First-principles data

crystal & space group & case & theory & conduction band minimum below the vacuum level [eV] \\
\hline
Sr$_{2}$Cu$_{2}$ZnO$_{2}$S$_{2}$ & #139 & (0 0 1) facet, terminated by a half layer of S, with Sr beneath, from the bulk band edges & HSE06 & 2.66 \\
BaCa$_{2}$V$_{2}$O$_{8}$ & #148 & (0001) facet, Ca-terminated, with 3 O beneath, from the bulk band edges & r²SCAN & 1.64 \\
Sr$_{3}$CuIrO$_{6}$ & #15 & (1 1 0) facet, O-terminated, with Sr beneath, from the bulk band edges & HSE06 & 2.47 \\
BaCu(SeO$_{3}$)$_{2}$ & #15 & (1 0 0) facet, O-terminated, with Se beneath, from the bulk band edges & HSE06 & 2.88 \\
Rb$_{2}$Ag(SCN)$_{3}$ & #14 & (0 0 1) facet, S-terminated, with Ag beneath, from the bulk band edges & HSE06 & 1.72 \\
FeTaO4 & P2/c & (011) surface, ending in O over Fe, from the bulk band edges & r²SCAN+U & 4.21 \\
ZnNiP$_{4}$O$_{12}$ & #15 & (1 0 0) facet, terminated by O (out of PO), with a half layer of Ni, O, P (out of PO) and O beneath, from the bulk band edges & r²SCAN+U & 4.12 \\
Y$_{5}$GaS$_{9}$ & #2 & (0 0 1) facet, S-terminated, with S and Y beneath, from the bulk band edges & HSE06 & 3.53 \\
GST-427 & #166 & (0001) facet, Te-terminated, with Sb beneath, from the bulk band edges & r²SCAN+rVV10 & 4.13 \\
Sc$_{2}$V$_{2}$O$_{7}$ & #2 & (0 0 1) facet, ScO-terminated, with O beneath, from the bulk band edges & r²SCAN+U & 4.02 \\
SrCu(OH)$_{4}$·H$_{2}$O & #13 & (1 0 0) facet, H-terminated, with H and O beneath, from the bulk band edges & HSE06 & 1.73 \\
Sc$_{7}$BCl$_{12}$ & #146 & (11$\bar{2}$0) facet, Cl-terminated, with Cl, Cl and Sc beneath, from the bulk band edges & HSE06 & 3.44 \\